The Si_S defect in sphalerite (ZnS) was studied in DFT-r2SCAN, where its Bader charge of the Si atom (defect charge +4) equals 1.31 e, its Bader charge of the Si atom (defect charge 0) equals -0.22 e and its Bader charge of the Si atom (defect charge -2) equals -0.22 e.